Relaxed structures from a DFT study of interstitial O at the Σ7 (21-30) twin boundary in WC-type TaN

They can include metastable forms and reference structures, such as a clean host or a free molecule. Learned potentials proposed many of the starting structures, and made any amorphous part.

A periodic cell (N104OTa104), relaxed in r2SCAN with the first 28 atoms held:
209
Lattice="5.7695 7.7693 0 -5.7695 7.7693 0 0 0 26.0802" pbc="T T T"
Ta -1.442 2.831 0.333
Ta 1.442 2.83 0.333
Ta -1.442 10.6 0.333
Ta 1.442 10.6 0.333
N -1.442 4.855 1.131
N 1.442 4.854 1.131
N -1.442 12.624 1.131
N 1.442 12.624 1.131
Ta -4.327 6.792 1.42
Ta -1.442 6.792 1.42
Ta 1.442 6.791 1.42
Ta 4.327 6.792 1.42
Ta -1.442 5.157 24.476
Ta 1.442 5.157 24.476
Ta -1.442 12.926 24.476
Ta 1.442 12.926 24.476
N -4.327 9.416 24.721
N -1.442 9.416 24.721
N 1.442 9.416 24.721
N 4.327 9.416 24.721
Ta 0 0.163 25.132
N 0 3.783 25.09
Ta -2.885 7.933 25.132
Ta 0 7.933 25.132
Ta 2.885 7.933 25.132
N -2.885 11.553 25.09
N 0 11.553 25.09
N 2.885 11.553 25.09
N -1.442 2.605 2.394
N 1.443 2.605 2.395
N -1.442 10.374 2.394
N 1.442 10.374 2.394
Ta -2.885 4.198 2.541
Ta 0 4.198 2.541
Ta 2.885 4.198 2.541
Ta 0 11.967 2.541
N -4.327 7.645 3.287
N -1.442 7.645 3.286
N 1.442 7.645 3.286
N 4.327 7.645 3.286
Ta 0 1.462 3.477
Ta -2.885 9.231 3.477
Ta 0 9.23 3.475
Ta 2.885 9.23 3.475
N -1.442 4.82 4.144
N 1.442 4.819 4.145
N -1.443 12.589 4.144
N 1.442 12.589 4.143
Ta -2.884 6.482 4.419
Ta 0 6.481 4.42
Ta 2.885 6.481 4.42
Ta 0 14.251 4.419
N -1.441 2.019 5.095
N 1.442 2.019 5.097
N -1.444 9.788 5.095
N 1.442 9.788 5.093
Ta 0.001 3.697 5.423
Ta -2.885 11.466 5.423
Ta 0 11.465 5.419
Ta 2.885 11.465 5.419
N -4.327 7.021 6.041
N -1.441 7.02 6.04
N 1.443 7.021 6.041
N 4.326 7.02 6.041
Ta 0.001 0.918 6.374
Ta -2.885 8.688 6.373
Ta -0.001 8.686 6.368
Ta 2.886 8.686 6.368
N -1.44 4.246 7.009
N 1.442 4.245 7.014
N -1.445 12.015 7.009
N 1.442 12.014 7.003
Ta -2.883 5.917 7.316
Ta 0.002 5.917 7.325
Ta 2.883 5.917 7.325
Ta -0.002 13.686 7.317
N -4.327 9.25 7.985
N -1.446 9.248 7.977
N 1.443 9.249 7.972
N 4.332 9.248 7.978
Ta 0.001 3.141 8.323
Ta -2.886 10.91 8.323
Ta -0.001 10.905 8.312
Ta 2.886 10.905 8.312
N -4.327 6.451 8.902
N -1.438 6.458 8.907
N 1.443 6.462 8.917
N 4.323 6.458 8.907
Ta 0.001 0.359 9.267
Ta -2.885 8.128 9.266
Ta 0.002 8.138 9.252
Ta 2.883 8.138 9.253
N -1.439 3.798 9.743
N 1.442 3.796 9.748
N -1.445 11.567 9.743
N 1.442 11.563 9.735
Ta -2.857 5.318 10.194
Ta -0.028 13.087 10.194
Ta 0.004 5.339 10.255
Ta 2.881 5.338 10.255
N -4.327 8.453 10.823
N -1.432 8.481 10.771
N 1.442 8.487 10.77
N 4.318 8.479 10.772
Ta -1.451 2.594 11.427
Ta 1.442 2.611 11.421
Ta -1.434 10.364 11.427
Ta 1.443 10.381 11.427
O -4.327 6.022 11.51
N -1.442 6.105 11.644
N 4.326 6.104 11.644
N 1.442 6.113 11.667
N -2.892 3.993 12.041
N 0 3.975 12.031
N 2.884 3.976 12.031
N 0.007 11.762 12.041
Ta -2.842 7.548 12.086
Ta 0.005 7.599 12.094
Ta 2.88 7.599 12.094
Ta -0.042 15.315 12.09
Ta -1.425 4.922 13.349
Ta -1.46 12.693 13.35
Ta 1.443 4.94 13.373
Ta 1.442 12.783 13.366
N -4.319 7.173 13.559
N -1.447 2.935 14.175
N 1.442 2.961 14.158
N -1.437 10.704 14.175
N 1.442 10.716 14.184
Ta -1.422 8.776 14.47
Ta 1.442 8.775 14.465
Ta 4.308 8.775 14.47
Ta -4.327 8.788 14.61
N -1.454 5.19 15.428
N 1.442 5.188 15.438
N -1.432 12.958 15.429
N 1.442 12.956 15.456
Ta -0.003 3.595 15.59
Ta -2.882 11.364 15.591
Ta 0.003 11.363 15.588
Ta 2.881 11.363 15.588
N -1.448 7.904 16.341
N 1.442 7.908 16.334
N 4.332 7.904 16.341
N -4.327 7.903 16.417
Ta -0.001 6.322 16.529
Ta 2.885 6.321 16.529
Ta -2.879 6.309 16.572
Ta -0.007 14.078 16.572
N -1.445 2.963 17.194
N 1.442 2.963 17.198
N -1.44 10.732 17.195
N 1.442 10.728 17.195
Ta -0.005 1.303 17.493
Ta -2.88 9.073 17.493
Ta 0 9.068 17.474
Ta 2.884 9.068 17.474
N 1.442 5.755 18.148
N -1.441 5.751 18.155
N -1.444 13.52 18.155
N 1.442 13.516 18.17
Ta -2.885 4.069 18.482
Ta 0 4.074 18.478
Ta 2.884 4.074 18.478
Ta 0 11.838 18.482
N -4.327 8.523 19.112
N -1.439 8.52 19.101
N 1.442 8.519 19.096
N 4.324 8.52 19.101
Ta -2.884 6.85 19.437
Ta 0.001 6.851 19.426
Ta 2.883 6.851 19.426
Ta -0.001 14.62 19.437
N -1.442 3.519 20.07
N 1.442 3.521 20.07
N -1.443 11.288 20.07
N 1.442 11.286 20.071
Ta -0.001 1.85 20.389
Ta -2.885 9.619 20.389
Ta 0 9.616 20.385
Ta 2.884 9.616 20.385
N -4.327 6.28 21.035
N -1.441 6.28 21.032
N 1.442 6.281 21.029
N 4.326 6.28 21.032
Ta -2.885 4.617 21.383
Ta 0 4.619 21.381
Ta 2.884 4.619 21.381
Ta 0 12.387 21.383
N -4.327 9.07 21.976
N -1.442 9.069 21.974
N 1.442 9.069 21.973
N 4.326 9.069 21.974
Ta -2.884 7.393 22.307
Ta 0 7.393 22.304
Ta 2.884 7.393 22.304
Ta -0.001 15.162 22.307
N -1.442 3.958 22.803
N 1.442 3.959 22.803
N -1.443 11.728 22.803
N 1.442 11.727 22.804
Ta 0 2.425 23.314
Ta -2.885 10.195 23.314
Ta 0 10.194 23.313
Ta 2.885 10.194 23.313
N -4.327 7.048 23.82
N -1.442 7.048 23.82
N 1.442 7.048 23.819
N 4.326 7.048 23.82

A periodic cell (N104OTa104), relaxed in r2SCAN with the first 28 atoms held:
209
Lattice="5.7695 7.7693 0 -5.7695 7.7693 0 0 0 26.0802" pbc="T T T"
Ta -1.442 2.831 0.333
Ta 1.442 2.83 0.333
Ta -1.442 10.6 0.333
Ta 1.442 10.6 0.333
N -1.442 4.855 1.131
N 1.442 4.854 1.131
N -1.442 12.624 1.131
N 1.442 12.624 1.131
Ta -4.327 6.792 1.42
Ta -1.442 6.792 1.42
Ta 1.442 6.791 1.42
Ta 4.327 6.792 1.42
Ta -1.442 5.157 24.476
Ta 1.442 5.157 24.476
Ta -1.442 12.926 24.476
Ta 1.442 12.926 24.476
N -4.327 9.416 24.721
N -1.442 9.416 24.721
N 1.442 9.416 24.721
N 4.327 9.416 24.721
Ta 0 0.163 25.132
N 0 3.783 25.09
Ta -2.885 7.933 25.132
Ta 0 7.933 25.132
Ta 2.885 7.933 25.132
N -2.885 11.553 25.09
N 0 11.553 25.09
N 2.885 11.553 25.09
N -1.443 2.613 2.397
N 1.443 2.612 2.397
N -1.442 10.382 2.397
N 1.442 10.382 2.397
Ta -2.885 4.205 2.544
Ta 0 4.205 2.542
Ta 2.885 4.205 2.544
Ta 0 11.975 2.544
N -4.327 7.656 3.287
N -1.443 7.657 3.287
N 1.442 7.657 3.287
N 4.327 7.656 3.287
Ta 0 1.472 3.481
Ta -2.885 9.243 3.482
Ta 0 9.243 3.482
Ta 2.885 9.243 3.482
N -1.444 4.836 4.145
N 1.444 4.835 4.145
N -1.443 12.604 4.148
N 1.442 12.604 4.148
Ta -2.885 6.497 4.426
Ta 0 6.499 4.424
Ta 2.885 6.497 4.426
Ta 0 14.267 4.426
N -1.44 2.037 5.101
N 1.44 2.037 5.101
N -1.443 9.808 5.101
N 1.443 9.808 5.101
Ta 0 3.719 5.415
Ta -2.884 11.487 5.426
Ta 0 11.485 5.428
Ta 2.884 11.487 5.426
N -4.329 7.041 6.048
N -1.444 7.045 6.046
N 1.444 7.045 6.046
N 4.329 7.041 6.048
Ta 0 0.941 6.382
Ta -2.885 8.711 6.381
Ta 0 8.712 6.379
Ta 2.884 8.71 6.381
N -1.44 4.281 7.013
N 1.44 4.281 7.013
N -1.444 12.037 7.018
N 1.444 12.038 7.018
Ta -2.887 5.945 7.332
Ta 2.886 5.945 7.332
Ta 0 5.957 7.329
Ta 0 13.699 7.328
N -4.311 9.265 7.968
N -1.444 9.276 7.989
N 1.443 9.276 7.989
N 4.311 9.265 7.968
Ta 0 3.239 8.295
Ta -2.887 10.94 8.337
Ta 0 10.931 8.331
Ta 2.886 10.94 8.337
N -4.335 6.474 8.93
N -1.446 6.501 8.927
N 1.446 6.501 8.927
N 4.335 6.474 8.93
Ta 0 0.314 9.278
Ta -2.887 8.161 9.276
Ta 0 8.161 9.266
Ta 2.887 8.161 9.276
N -1.499 3.918 9.748
N 1.498 3.918 9.748
N -1.441 11.584 9.758
N 1.441 11.584 9.758
O 0 2.186 10
Ta -2.893 5.367 10.257
Ta 0 5.359 10.269
Ta 2.893 5.367 10.257
Ta 0 13.102 10.274
N -1.446 8.479 10.795
N 1.446 8.478 10.795
N -4.274 8.412 10.853
N 4.274 8.412 10.853
Ta -1.461 2.59 11.432
Ta 1.46 2.59 11.432
Ta -1.441 10.373 11.429
Ta 1.441 10.373 11.429
N -4.327 6.093 11.704
N -1.441 6.105 11.686
N 1.44 6.105 11.686
N 4.326 6.093 11.704
N -2.887 3.96 12.049
N 0 3.959 12.04
N 2.887 3.96 12.049
Ta -2.871 7.574 12.131
Ta 0 7.593 12.107
Ta 2.871 7.573 12.132
N 0 11.733 12.06
Ta 0 15.334 12.126
Ta -1.44 4.91 13.37
Ta 1.44 4.91 13.37
Ta -1.444 12.682 13.38
Ta 1.444 12.682 13.38
N -1.443 2.895 14.177
N 1.444 2.895 14.176
N -1.442 10.667 14.186
N 1.442 10.668 14.186
Ta -4.328 8.729 14.472
Ta -1.439 8.732 14.471
Ta 1.439 8.732 14.472
Ta 4.328 8.729 14.472
N -1.442 5.143 15.437
N 1.442 5.143 15.437
N -1.443 12.913 15.444
N 1.443 12.913 15.444
Ta 0 3.552 15.589
Ta -2.886 11.319 15.593
Ta 0 11.32 15.597
Ta 2.886 11.32 15.593
N -4.327 7.874 16.34
N -1.442 7.874 16.339
N 1.442 7.873 16.339
N 4.327 7.874 16.34
Ta -2.884 6.288 16.525
Ta 0 6.288 16.524
Ta 2.884 6.287 16.525
Ta 0 14.057 16.527
N -1.442 2.928 17.196
N 1.442 2.928 17.196
N -1.443 10.698 17.198
N 1.443 10.698 17.198
Ta 0 1.267 17.474
Ta -2.885 9.036 17.474
Ta 0 9.036 17.474
Ta 2.885 9.036 17.474
N -1.442 5.728 18.145
N 1.442 5.728 18.145
N -1.443 13.498 18.147
N 1.443 13.498 18.147
Ta 0 4.05 18.475
Ta -2.885 4.05 18.476
Ta 2.884 4.05 18.476
Ta 0 11.82 18.477
N -4.327 8.497 19.095
N -1.443 8.497 19.095
N 1.442 8.497 19.095
N 4.327 8.497 19.095
Ta -2.885 6.83 19.422
Ta 0 6.829 19.422
Ta 2.885 6.83 19.422
Ta 0 14.599 19.423
N -1.442 3.501 20.066
N 1.442 3.501 20.066
N -1.443 11.27 20.066
N 1.443 11.27 20.066
Ta 0 1.831 20.382
Ta -2.885 9.6 20.382
Ta 0 9.6 20.382
Ta 2.885 9.6 20.382
N -4.327 6.266 21.028
N -1.442 6.266 21.027
N 1.442 6.266 21.027
N 4.327 6.266 21.028
Ta -2.885 4.606 21.377
Ta 0 4.606 21.377
Ta 2.885 4.606 21.377
Ta 0 12.375 21.377
N -4.327 9.059 21.971
N -1.442 9.059 21.971
N 1.442 9.059 21.971
N 4.327 9.059 21.971
Ta -2.885 7.383 22.302
Ta 0 7.383 22.302
Ta 2.885 7.383 22.302
Ta 0 15.152 22.302
N -1.443 3.952 22.802
N 1.442 3.952 22.802
N -1.443 11.721 22.802
N 1.442 11.721 22.802
Ta 0 2.42 23.311
Ta -2.885 10.189 23.311
Ta 0 10.189 23.311
Ta 2.885 10.189 23.311
N -4.327 7.046 23.818
N -1.442 7.046 23.818
N 1.442 7.047 23.818
N 4.327 7.046 23.818

A slab (N104OTa104, net moment 1.6 μB), relaxed in r2SCAN with the first 28 atoms held:
209
Lattice="5.7695 7.7693 0 -5.7695 7.7693 0 0 0 38.08" pbc="T T F"
Ta -1.44 5.169 16.648
Ta 1.444 5.169 16.648
Ta -1.441 12.938 16.648
Ta 1.444 12.938 16.648
N -4.325 9.43 16.895
N -1.441 9.43 16.895
N 1.444 9.43 16.895
N 4.329 9.43 16.895
Ta 0.002 0.177 17.309
N 0.002 3.797 17.265
Ta -2.883 7.946 17.309
Ta 0.002 7.946 17.309
Ta 2.886 7.946 17.309
N -2.883 11.566 17.265
N 0.002 11.566 17.265
N 2.886 11.566 17.265
Ta -1.44 2.842 18.586
Ta 1.444 2.842 18.586
Ta -1.441 10.611 18.586
Ta 1.444 10.611 18.586
N -1.44 4.866 19.39
N 1.444 4.866 19.39
N -1.441 12.635 19.39
N 1.444 12.635 19.39
Ta -4.325 6.804 19.675
Ta -1.44 6.804 19.675
Ta 1.444 6.804 19.675
Ta 4.328 6.804 19.675
N -1.441 2.683 6.496
N 1.444 2.682 6.496
N -1.441 10.452 6.496
N 1.444 10.452 6.496
Ta -4.326 8.6 6.69
Ta -1.441 8.601 6.691
Ta 1.444 8.6 6.69
Ta 4.328 8.601 6.691
N -1.441 5.186 7.614
N 1.444 5.186 7.614
N -1.441 12.955 7.614
N 1.444 12.955 7.614
Ta 0.002 3.587 7.689
Ta -2.883 11.356 7.689
Ta 0.002 11.356 7.689
Ta 2.886 11.356 7.689
N -4.325 7.903 8.545
N -1.441 7.903 8.545
N 1.444 7.903 8.545
N 4.329 7.903 8.545
Ta -2.883 6.259 8.696
Ta 0.001 6.259 8.696
Ta 2.886 6.259 8.696
Ta 0.002 14.028 8.696
N -1.441 2.969 9.335
N 1.444 2.969 9.335
N -1.441 10.738 9.335
N 1.444 10.738 9.335
Ta 0.002 1.3 9.643
Ta -2.883 9.069 9.643
Ta 0.002 9.069 9.643
Ta 2.886 9.069 9.643
N -1.441 5.742 10.337
N 1.444 5.742 10.337
N -1.441 13.511 10.337
N 1.444 13.511 10.337
Ta -2.883 4.073 10.633
Ta 0.002 4.073 10.633
Ta 2.886 4.073 10.633
Ta 0.002 11.843 10.633
N -4.326 8.523 11.267
N -1.441 8.523 11.267
N 1.444 8.523 11.267
N 4.329 8.523 11.267
Ta -2.883 6.853 11.597
Ta 0.002 6.853 11.597
Ta 2.886 6.853 11.597
Ta 0.002 14.623 11.597
N -1.441 3.522 12.234
N 1.444 3.522 12.234
N -1.441 11.291 12.234
N 1.444 11.291 12.234
Ta 0.002 1.853 12.55
Ta -2.883 9.622 12.55
Ta 0.002 9.622 12.55
Ta 2.886 9.622 12.55
N -4.325 6.286 13.201
N -1.441 6.285 13.201
N 1.444 6.285 13.201
N 4.329 6.285 13.201
Ta -2.883 4.622 13.545
Ta 0.002 4.622 13.545
Ta 2.886 4.622 13.545
Ta 0.002 12.391 13.545
N -4.326 9.076 14.144
N -1.441 9.076 14.144
N 1.444 9.076 14.144
N 4.329 9.076 14.144
Ta -2.883 7.4 14.475
Ta 0.002 7.4 14.475
Ta 2.886 7.4 14.475
Ta 0.002 15.169 14.475
N -1.441 3.967 14.973
N 1.444 3.967 14.973
N -1.441 11.736 14.973
N 1.444 11.736 14.973
Ta 0.002 2.435 15.482
Ta -2.883 10.204 15.482
Ta 0.002 10.204 15.482
Ta 2.886 10.204 15.482
N -4.325 7.06 15.993
N -1.441 7.06 15.993
N 1.444 7.061 15.993
N 4.329 7.06 15.993
N -1.44 2.619 20.654
N 1.444 2.619 20.654
N -1.441 10.388 20.653
N 1.444 10.388 20.653
Ta -2.883 4.212 20.801
Ta 0.002 4.213 20.801
Ta 2.886 4.212 20.801
Ta 0.002 11.982 20.801
N -4.326 7.662 21.545
N -1.441 7.662 21.545
N 1.444 7.662 21.545
N 4.329 7.662 21.545
Ta 0.002 1.48 21.74
Ta -2.883 9.249 21.739
Ta 0.002 9.248 21.739
Ta 2.887 9.249 21.739
N -1.44 4.839 22.407
N 1.444 4.839 22.407
N -1.441 12.608 22.406
N 1.444 12.608 22.406
Ta -2.883 6.501 22.681
Ta 0.002 6.501 22.681
Ta 2.887 6.501 22.681
Ta 0.002 14.271 22.683
N -1.44 2.041 23.363
N 1.444 2.041 23.363
N -1.441 9.81 23.362
N 1.444 9.81 23.362
Ta 0.002 3.718 23.689
Ta -2.883 11.487 23.687
Ta 0.002 11.487 23.687
Ta 2.887 11.487 23.687
N -4.326 7.046 24.306
N -1.44 7.046 24.305
N 1.444 7.046 24.305
N 4.329 7.046 24.306
Ta 0.002 0.945 24.643
Ta -2.883 8.715 24.64
Ta 0.002 8.715 24.64
Ta 2.887 8.715 24.64
N -1.439 4.267 25.283
N 1.443 4.267 25.283
N -1.441 12.036 25.28
N 1.444 12.036 25.28
Ta -2.883 5.942 25.58
Ta 0.002 5.943 25.58
Ta 2.886 5.942 25.579
Ta 0.002 13.709 25.584
N -4.327 9.285 26.254
N -1.442 9.287 26.251
N 1.446 9.287 26.251
N 4.331 9.286 26.254
Ta 0.002 3.171 26.602
Ta -2.888 10.94 26.594
Ta 0.002 10.94 26.595
Ta 2.892 10.94 26.594
N -4.323 6.491 27.162
N -1.44 6.497 27.162
N 1.443 6.497 27.162
N 4.326 6.491 27.162
Ta 0.002 0.392 27.537
Ta -2.885 8.168 27.536
Ta 0.002 8.174 27.535
Ta 2.888 8.168 27.536
N -1.437 3.826 28.087
N 1.441 3.826 28.087
N -1.456 11.591 28.054
N 1.459 11.591 28.055
Ta -2.884 5.4 28.444
Ta 0.002 5.405 28.444
Ta 2.888 5.4 28.444
Ta 0.002 13.142 28.48
N -4.327 8.502 29.052
N -1.444 8.513 29.057
N 1.448 8.513 29.057
N 4.33 8.502 29.052
Ta -1.44 10.411 29.731
Ta 1.444 10.41 29.731
Ta -1.453 2.614 29.775
Ta 1.457 2.613 29.775
N -4.31 6.064 29.84
N 4.313 6.063 29.84
N -1.439 6.072 29.857
N 1.443 6.072 29.857
Ta -2.897 7.558 30.336
Ta 0.002 7.581 30.331
Ta 2.9 7.558 30.336
Ta 0.002 15.314 30.331
N 0.002 11.723 30.517
N 0.002 3.812 30.758
N -2.876 11.598 30.776
N 2.88 11.598 30.776
Ta -1.453 5.087 31.559
Ta 1.456 5.089 31.56
Ta -1.397 12.962 31.66
Ta 1.4 12.961 31.659
O 0.002 12.767 32.99

A slab (N104OTa104, net moment 3.4 μB), relaxed in r2SCAN with the first 28 atoms held:
209
Lattice="5.7695 7.7693 0 -5.7695 7.7693 0 0 0 38.08" pbc="T T F"
Ta -1.44 5.169 16.648
Ta 1.444 5.169 16.648
Ta -1.441 12.938 16.648
Ta 1.444 12.938 16.648
N -4.325 9.43 16.895
N -1.441 9.43 16.895
N 1.444 9.43 16.895
N 4.329 9.43 16.895
Ta 0.002 0.177 17.309
N 0.002 3.797 17.265
Ta -2.883 7.946 17.309
Ta 0.002 7.946 17.309
Ta 2.886 7.946 17.309
N -2.883 11.566 17.265
N 0.002 11.566 17.265
N 2.886 11.566 17.265
Ta -1.44 2.842 18.586
Ta 1.444 2.842 18.586
Ta -1.441 10.611 18.586
Ta 1.444 10.611 18.586
N -1.44 4.866 19.39
N 1.444 4.866 19.39
N -1.441 12.635 19.39
N 1.444 12.635 19.39
Ta -4.325 6.804 19.675
Ta -1.44 6.804 19.675
Ta 1.444 6.804 19.675
Ta 4.328 6.804 19.675
O 0.001 7.902 5.606
N -1.431 2.688 6.5
N 1.435 2.689 6.5
N -1.45 10.489 6.488
N 1.454 10.49 6.488
Ta -1.459 8.629 6.643
Ta 1.462 8.629 6.643
Ta -4.341 8.61 6.688
Ta 4.344 8.61 6.688
N -1.428 5.182 7.635
N 1.431 5.182 7.636
N -1.449 12.972 7.614
N 1.452 12.972 7.614
Ta 0.002 3.588 7.7
Ta -2.889 11.363 7.693
Ta 0.002 11.371 7.675
Ta 2.893 11.363 7.693
N -4.328 7.907 8.545
N -1.431 7.9 8.512
N 1.434 7.9 8.512
N 4.332 7.907 8.545
Ta 0.001 6.245 8.732
Ta -2.882 6.264 8.697
Ta 2.885 6.264 8.697
Ta 0.002 14.037 8.698
N -1.442 2.967 9.341
N 1.446 2.967 9.341
N -1.439 10.743 9.326
N 1.442 10.743 9.326
Ta 0.002 1.299 9.646
Ta -2.881 9.069 9.636
Ta 0.002 9.074 9.633
Ta 2.885 9.069 9.636
N -1.439 5.743 10.344
N 1.442 5.743 10.344
N -1.442 13.513 10.336
N 1.445 13.513 10.336
Ta -2.884 4.072 10.634
Ta 0.002 4.071 10.643
Ta 2.887 4.072 10.634
Ta 0.002 11.845 10.632
N -4.325 8.523 11.268
N -1.439 8.525 11.261
N 1.442 8.525 11.261
N 4.328 8.523 11.268
Ta -2.883 6.855 11.597
Ta 0.001 6.857 11.602
Ta 2.886 6.855 11.597
Ta 0.001 14.623 11.597
N -1.442 3.521 12.237
N 1.445 3.521 12.237
N -1.44 11.291 12.233
N 1.444 11.291 12.233
Ta -2.883 9.622 12.548
Ta 0.002 9.623 12.546
Ta 2.886 9.622 12.548
Ta 0.002 1.851 12.552
N -4.325 6.285 13.202
N -1.442 6.287 13.204
N 1.445 6.287 13.204
N 4.328 6.285 13.202
Ta -2.883 4.622 13.545
Ta 0.002 4.622 13.548
Ta 2.887 4.622 13.545
Ta 0.002 12.391 13.544
N -4.325 9.076 14.144
N -1.441 9.077 14.143
N 1.444 9.077 14.143
N 4.328 9.076 14.144
Ta -2.883 7.4 14.475
Ta 0.002 7.401 14.476
Ta 2.886 7.401 14.475
Ta 0.002 15.169 14.475
N -1.441 3.967 14.973
N 1.445 3.967 14.973
N -1.441 11.736 14.972
N 1.444 11.736 14.972
Ta 0.002 2.435 15.482
Ta -2.883 10.204 15.481
Ta 0.002 10.204 15.481
Ta 2.886 10.204 15.482
N -4.325 7.06 15.993
N -1.441 7.061 15.993
N 1.444 7.061 15.993
N 4.329 7.06 15.993
N -1.44 2.619 20.654
N 1.444 2.619 20.654
N -1.44 10.388 20.654
N 1.444 10.388 20.654
Ta -2.883 4.212 20.801
Ta 0.002 4.212 20.801
Ta 2.886 4.212 20.801
Ta 0.002 11.982 20.801
N -4.325 7.662 21.545
N -1.441 7.662 21.545
N 1.444 7.662 21.545
N 4.329 7.662 21.545
Ta 0.002 1.48 21.739
Ta -2.883 9.249 21.739
Ta 0.002 9.249 21.739
Ta 2.887 9.249 21.739
N -1.441 4.839 22.407
N 1.444 4.839 22.407
N -1.441 12.608 22.407
N 1.444 12.608 22.407
Ta -2.883 6.501 22.681
Ta 0.002 6.501 22.681
Ta 2.887 6.501 22.681
Ta 0.002 14.271 22.681
N -1.441 2.041 23.363
N 1.444 2.041 23.363
N -1.441 9.81 23.363
N 1.444 9.81 23.363
Ta 0.002 3.718 23.688
Ta -2.883 11.488 23.688
Ta 0.002 11.488 23.688
Ta 2.887 11.488 23.688
N -4.325 7.047 24.305
N -1.441 7.047 24.305
N 1.444 7.046 24.305
N 4.329 7.047 24.305
Ta 0.002 0.947 24.641
Ta -2.883 8.716 24.641
Ta 0.002 8.716 24.641
Ta 2.887 8.716 24.641
N -1.441 4.266 25.283
N 1.444 4.266 25.283
N -1.441 12.036 25.283
N 1.444 12.036 25.283
Ta -2.883 5.942 25.579
Ta 0.002 5.942 25.579
Ta 2.886 5.942 25.579
Ta 0.002 13.711 25.579
N -4.325 9.288 26.254
N -1.44 9.289 26.254
N 1.444 9.289 26.254
N 4.329 9.289 26.254
Ta 0.002 3.171 26.599
Ta -2.883 10.94 26.599
Ta 0.002 10.94 26.599
Ta 2.887 10.94 26.599
N -4.325 6.495 27.16
N -1.441 6.495 27.16
N 1.444 6.495 27.16
N 4.329 6.495 27.16
Ta 0.002 0.402 27.537
Ta -2.883 8.171 27.537
Ta 0.002 8.171 27.537
Ta 2.887 8.171 27.537
N -1.441 3.824 28.082
N 1.444 3.824 28.082
N -1.441 11.593 28.082
N 1.444 11.593 28.082
Ta -2.883 5.397 28.441
Ta 0.002 5.397 28.441
Ta 2.887 5.397 28.441
Ta 0.002 13.166 28.441
N -4.325 8.511 29.053
N -1.441 8.511 29.053
N 1.444 8.511 29.053
N 4.329 8.511 29.053
Ta -1.44 2.62 29.771
Ta 1.444 2.62 29.771
N -4.325 6.072 29.837
N -1.44 6.072 29.837
N 1.444 6.072 29.837
N 4.329 6.072 29.837
Ta -1.44 10.389 29.771
Ta 1.444 10.389 29.771
Ta -2.883 7.56 30.338
Ta 0.002 7.56 30.338
Ta 2.887 7.56 30.338
Ta 0.002 15.329 30.338
N 0.002 3.842 30.745
N -2.883 11.612 30.745
N 0.002 11.612 30.745
N 2.887 11.612 30.745
Ta -1.441 5.165 31.577
Ta 1.444 5.165 31.577
Ta -1.441 12.934 31.577
Ta 1.444 12.934 31.577
